DFT (r2SCAN) predicts that MgTaCu2 (P4/mmm) has a density of 9.278 g/cm³, a mean distance to the nearest neighbour of 2.712 Å, a lattice constant a of 2.879 Å, a lattice constant c of 7.174 Å and a mean distance from the Cu site to its 12 nearest neighbours of 2.769 Å. hybrid DFT (HSE06) gives ScPdSi (P6_3/mmc) (remark: doubtful: it includes the strain energy of another functional's geometry) an energy of formation of -1.04 eV per atom. OFR2 gives MgNiP (P4/nmm) a density of states within about 0.2 eV of the Fermi level of 0.519 states/eV per atom. hybrid DFT (HSE06) predicts that CdPt2In (Pmm2) has a volume of 17.4 Å³ per atom. vdW-DF3-opt2 predicts that Ag2InBO4 (I-4) has a density of states within about 0.2 eV of the Fermi level of 0.309 states/eV per atom. PET-OMat-S+D3(BJ) (machine-learned potential) gives Li2TeI6 (R-3) an energy of formation of -0.95 eV per atom. hybrid DFT (HSE06) gives Mo2RhCu (Pmmm) (on the lattice of Mo2RhPt) a density of states within about 0.2 eV of the Fermi level of 0.572 states/eV per atom and a mean Fermi velocity of 5.148 10⁵ m/s. PET-OMAD-S (machine-learned potential) predicts that SrCa2Te3 (P-3m1) has a volume of 32.7 Å³ per atom. HISS gives Au2HgSiSe4 (I-42m) a computed band gap of 0.46 eV. DFT (r2SCAN) predicts that Ti2HfN3 (Immm) (on the lattice of Ti2NbN3) has a resistivity at 300 K of 19.2 μΩ cm. DFT (r2SCAN) gives Mg2PdAg (P4/mmm) an energy of formation of -0.48 eV per atom. DFT-PBEsol gives ordered CaZn0.25Cd0.75Si (Imm2) a density of states within about 0.4 eV of the Fermi level of 0.227 states/eV per atom and a highest zone-centre vibration of the computed cell of 323.1 cm⁻¹.